DFT results

HfB12 (space group No. 225), temperature: 600 K; r2SCAN; median mean free path Λ of thermal energy carriers 1.7 nm; median speed of heat-carrying phonons 4.6 km s⁻¹; median τph (heat carriers) 0.34 ps